Calculated properties

r²SCAN+rVV10 run on amorphous HfO2 with 6.7 OH/nm², band of the torsion of OH bonded to Hf (one mode per cell) at the reacting site before the step O-H* + HfCl4 → O-HfCl3* + HCl, 1.2 nm² surface cell (remark: one small patch, and a learned potential made the glass) finished: band composition (share of the assigned motion) = 79 %
r²SCAN+rVV10 run on α-cristobalite SiO2(101) with 4.9 single silanols per nm², band of the rock of CH3 bonded to Si (the highest in wavenumber of 3 such; 3 modes per cell) at the reacting site before the step O-SiMe3* + MoO2Cl2 → O-MoO2Cl* + SiMe3Cl (earlier: SiMe3(NMe2) binds at O-H and loses NMe2 as HNMe2), 1.6 nm² cell finished: band composition (share of the assigned motion) = 68 %